1. lithium phosphate (Li3PO4) (I-42m, no. 121): SevenNet-0 (machine-learned potential) lowest optical phonon at the zone centre (negative if imaginary) 222.1 cm⁻¹
2. Ti2GaAl (Fm-3m, no. 225): PBEsol (remark: without LO-TO splitting) highest zone-center phonon frequency 298 cm-1
3. InAlO3 (R3m, no. 160), (11-20) plane strained biaxially by -1.2%: r2SCAN0 theoretical smallest direct gap 5.388 eV
4. monoclinic silicon arsenide, at p = 6 GPa: LDA volume 19 Å³/atom